single Mo adatom on Ru-substituted W(110) (Ru in 1/4 of the top layer)
functional: transition-state theory on RPBE with r²SCAN+rVV10's prefactor
remark: not checked against measurements; the added element's arrangement is assumed
rate per path of hopping in the easiest direction (25 °C): 0.00017 s⁻¹
rate per path of hopping in the easiest direction (100 °C): 0.30 s⁻¹
rate per path of hopping in the easiest direction (250 °C): 1500 s⁻¹
rate per path of hopping in the easiest direction (400 °C): 170000 s⁻¹

single adatom of Cu on a one-layer-thick WSe$_{2}$ sheet
functional: transition-state theory on rev-vdW-DF2 with r²SCAN+rVV10's prefactor
remark: the same calculation in r2SCAN+rVV10 missed its lab check on barriers; only a scale, as the barrier is under 3 kT
rate per path of hopping in the easiest direction (400 °C): 4.8e+11 s⁻¹

single Pd adatom on 1 ML pseudomorphic Pd/Cu(111)
functional: transition-state theory on RPBE
remark: not checked against measurements; the adatom is metastable, as it's lower once it enters or rearranges the surface; the added element's arrangement is assumed; the prefactor is assumed, and may be tenfold off; only a scale, as the barrier is under 3 kT
rate per path of hopping in the easiest direction (25 °C): 7e+11 s⁻¹
rate per path of hopping in the easiest direction (100 °C): 1.4e+12 s⁻¹
rate per path of hopping in the easiest direction (250 °C): 3.1e+12 s⁻¹
rate per path of hopping in the easiest direction (400 °C): 5.3e+12 s⁻¹

single W adatom on In-substituted Ta(110) (In in 1/4 of the top layer)
functional: transition-state theory on RPBE with r²SCAN+rVV10's prefactor
remark: not checked against measurements; probably depends on the cell's size; the added element's arrangement is assumed
rate per path of hopping in the easiest direction (25 °C): 1.9e-14 s⁻¹
rate per path of hopping in the easiest direction (100 °C): 3.4e-09 s⁻¹
rate per path of hopping in the easiest direction (250 °C): 0.0033 s⁻¹
rate per path of hopping in the easiest direction (400 °C): 6.9 s⁻¹

single Rh atom adsorbed on graphene
functional: transition-state theory on PBEsol with r²SCAN+rVV10's prefactor
remark: the same calculation in r2SCAN+rVV10 missed its lab check on barriers
rate per path of hopping in the easiest direction (25 °C): 1.1e+06 s⁻¹
rate per path of hopping in the easiest direction (100 °C): 1.9e+07 s⁻¹
rate per path of hopping in the easiest direction (250 °C): 5e+08 s⁻¹
rate per path of hopping in the easiest direction (400 °C): 3.1e+09 s⁻¹

single Ru adatom on Ge-substituted Co(0001) (Ge in 1/4 of the top layer)
functional: transition-state theory on r²SCAN+rVV10 with RPBE's prefactor
remark: not checked against measurements; functionals disagree on its spin; the added element's arrangement is assumed
rate per path of hopping in the easiest direction (25 °C): 3.2e+06 s⁻¹
rate per path of hopping in the easiest direction (100 °C): 4.2e+07 s⁻¹
rate per path of hopping in the easiest direction (250 °C): 8e+08 s⁻¹
rate per path of hopping in the easiest direction (400 °C): 4.1e+09 s⁻¹

a single Zn adatom on bare GaN(10-10)
functional: transition-state theory on r²SCAN+rVV10
remark: this method missed its lab check on barriers
rate per path of hopping in the easiest direction (25 °C): 35 s⁻¹
rate per path of hopping in the easiest direction (100 °C): 7400 s⁻¹
rate per path of hopping in the easiest direction (250 °C): 3.3e+06 s⁻¹
rate per path of hopping in the easiest direction (400 °C): 9.9e+07 s⁻¹

a single Mo adatom on one layer of pseudomorphic Ta on Mo(110)
functional: transition-state theory on RPBE with r²SCAN+rVV10's prefactor
remark: not checked against measurements; the added element's arrangement is assumed
rate per path of hopping in the easiest direction (25 °C): 19000 s⁻¹
rate per path of hopping in the easiest direction (100 °C): 800000 s⁻¹
rate per path of hopping in the easiest direction (250 °C): 5.7e+07 s⁻¹
rate per path of hopping in the easiest direction (400 °C): 6.1e+08 s⁻¹

single adatom of Cu on a one-layer-thick MoS$_{2}$ sheet
functional: transition-state theory on r²SCAN+rVV10
remark: this method missed its lab check on barriers
rate per path of hopping in the easiest direction (25 °C): 1.5e+07 s⁻¹
rate per path of hopping in the easiest direction (100 °C): 1.9e+08 s⁻¹
rate per path of hopping in the easiest direction (250 °C): 3.4e+09 s⁻¹
rate per path of hopping in the easiest direction (400 °C): 1.7e+10 s⁻¹

single W atom adsorbed on Rh(100)
functional: transition-state theory on RPBE with r²SCAN+rVV10's prefactor
remark: the same calculation in r2SCAN+rVV10 missed its lab check on barriers; the adatom is metastable, as it's lower once it enters or rearranges the surface
rate per path of hopping in the easiest direction (25 °C): 3.7e-14 s⁻¹
rate per path of hopping in the easiest direction (100 °C): 5.7e-09 s⁻¹
rate per path of hopping in the easiest direction (250 °C): 0.0046 s⁻¹
rate per path of hopping in the easiest direction (400 °C): 8.6 s⁻¹

single Al adatom on θ-TaN(0001), with a full layer of NH in the places of the next N
functional: transition-state theory on RPBE
remark: the same calculation in r2SCAN+rVV10 missed its lab check on barriers; an idealized termination; the prefactor is assumed, and may be tenfold off
rate per path of hopping in the easiest direction (25 °C): 3.1 s⁻¹
rate per path of hopping in the easiest direction (100 °C): 1100 s⁻¹
rate per path of hopping in the easiest direction (250 °C): 1.1e+06 s⁻¹
rate per path of hopping in the easiest direction (400 °C): 5e+07 s⁻¹

single Ti self-adatom on Ti(0001) under 1.5% biaxial compression
functional: transition-state theory on RPBE with PBEsol's prefactor
remark: not checked against measurements; only a scale, as the barrier is under 3 kT
rate per path of hopping in the easiest direction (250 °C): 8.3e+10 s⁻¹
rate per path of hopping in the easiest direction (400 °C): 1.4e+11 s⁻¹

a single Mo adatom on monolayer WS2
functional: transition-state theory on rev-vdW-DF2 with r²SCAN+rVV10's prefactor
remark: the same calculation in r2SCAN+rVV10 missed its lab check on barriers; assumes that the spin changes freely along the path; functionals disagree on its spin
rate per path of hopping in the easiest direction (25 °C): 870000 s⁻¹
rate per path of hopping in the easiest direction (100 °C): 1.6e+07 s⁻¹
rate per path of hopping in the easiest direction (250 °C): 4.7e+08 s⁻¹
rate per path of hopping in the easiest direction (400 °C): 3e+09 s⁻¹

isolated Ir adatom on Ir(111) with 0.25 ML of Mg substituted into the surface layer
functional: transition-state theory on r²SCAN+rVV10
remark: not checked against measurements; the added element's arrangement is assumed
rate per path of hopping in the easiest direction (25 °C): 2e-10 s⁻¹
rate per path of hopping in the easiest direction (100 °C): 5.5e-06 s⁻¹
rate per path of hopping in the easiest direction (250 °C): 0.62 s⁻¹
rate per path of hopping in the easiest direction (400 °C): 400 s⁻¹

isolated Co adatom on Ru(0001) under 3% biaxial compressive strain
functional: transition-state theory on r²SCAN+rVV10
remark: not checked against measurements; only a scale, as the barrier is under 3 kT
rate per path of hopping in the easiest direction (400 °C): 1.8e+11 s⁻¹

a single Al adatom on Ni(111)
functional: transition-state theory on r²SCAN+rVV10 with RPBE's prefactor
remark: this method missed its lab check on barriers
rate per path of hopping in the easiest direction (25 °C): 1.1e+11 s⁻¹

isolated Al adatom on Al(111) with 0.25 ML of Ta substituted into the surface layer
functional: transition-state theory on PBEsol with r²SCAN+rVV10's prefactor
remark: not checked against measurements; the added element's arrangement is assumed
rate per path of hopping in the easiest direction (25 °C): 1.3e+06 s⁻¹
rate per path of hopping in the easiest direction (100 °C): 2.2e+07 s⁻¹
rate per path of hopping in the easiest direction (250 °C): 5.7e+08 s⁻¹
rate per path of hopping in the easiest direction (400 °C): 3.5e+09 s⁻¹

a single Al adatom on bare NiAl(110)
functional: transition-state theory on rev-vdW-DF2 with r²SCAN+rVV10's prefactor
remark: the same calculation in r2SCAN+rVV10 missed its lab check on barriers; the prefactor is assumed, and may be tenfold off
rate per path of hopping in the easiest direction (25 °C): 2.6e+08 s⁻¹
rate per path of hopping in the easiest direction (100 °C): 1.8e+09 s⁻¹
rate per path of hopping in the easiest direction (250 °C): 1.6e+10 s⁻¹
rate per path of hopping in the easiest direction (400 °C): 5.6e+10 s⁻¹

a single Ir adatom on Si(111), with one Cl on each top Si atom
functional: transition-state theory on PBEsol with r²SCAN+rVV10's prefactor
remark: the same calculation in r2SCAN+rVV10 missed its lab check on barriers; it lies within the top layers, so is no ordinary adatom; the saddle lies beneath the surface
rate per path of hopping in the easiest direction (25 °C): 2.9e+08 s⁻¹
rate per path of hopping in the easiest direction (100 °C): 1.7e+09 s⁻¹
rate per path of hopping in the easiest direction (250 °C): 1.3e+10 s⁻¹
rate per path of hopping in the easiest direction (400 °C): 4.2e+10 s⁻¹

a single Cl adatom on bare TiN(111), ending in Ti
functional: transition-state theory on r²SCAN+rVV10 with rev-vdW-DF2's prefactor
remark: this method missed its lab check on barriers; the program warned about an electronic state; the slab's magnetism may be an artefact
rate per path of hopping in the easiest direction (25 °C): 6.2e+06 s⁻¹
rate per path of hopping in the easiest direction (100 °C): 8.9e+07 s⁻¹
rate per path of hopping in the easiest direction (250 °C): 1.8e+09 s⁻¹
rate per path of hopping in the easiest direction (400 °C): 9.8e+09 s⁻¹

single Au atom adsorbed on Ag(111)
functional: transition-state theory on RPBE with r²SCAN+rVV10's prefactor
remark: the same calculation in r2SCAN+rVV10 missed its lab check on barriers; only a scale, as the barrier is under 3 kT
rate per path of hopping in the easiest direction (100 °C): 1.1e+11 s⁻¹
rate per path of hopping in the easiest direction (250 °C): 2.1e+11 s⁻¹
rate per path of hopping in the easiest direction (400 °C): 3.1e+11 s⁻¹

isolated Ti atom adsorbed on the basal plane of single-layer 1T-HfS$_{2}$
functional: transition-state theory on HSE06//r²SCAN+rVV10 with r²SCAN+rVV10's prefactor
remark: the same calculation in r2SCAN+rVV10 missed its lab check on barriers; the program warned about an electronic state; may depend on the cell and k-mesh
rate per path of hopping in the easiest direction (25 °C): 0.0022 s⁻¹
rate per path of hopping in the easiest direction (100 °C): 2.9 s⁻¹
rate per path of hopping in the easiest direction (250 °C): 10000 s⁻¹
rate per path of hopping in the easiest direction (400 °C): 940000 s⁻¹

single Al atom adsorbed on Pd(111)
functional: transition-state theory on r²SCAN+rVV10 with PBEsol's prefactor
remark: this method missed its lab check on barriers; the slab's magnetism may be an artefact
rate per path of hopping in the easiest direction (25 °C): 4e+09 s⁻¹
rate per path of hopping in the easiest direction (100 °C): 1.6e+10 s⁻¹
rate per path of hopping in the easiest direction (250 °C): 8e+10 s⁻¹
rate per path of hopping in the easiest direction (400 °C): 1.9e+11 s⁻¹